Calculated properties

With DFT-LDA, we obtain for the NaHF2 (001) surface in Pnnm (8.6-Å-thick slab) (remark: doubtful: it includes the strain energy of another functional's geometry) an E_surf of 0.54 J m-2.